Calculated properties

CdHgSn2Se2 (space group Pccm), 1 + 1 superlattice; r2SCAN; average distance from Cd to its 8 nearest neighbors 3.231 angstrom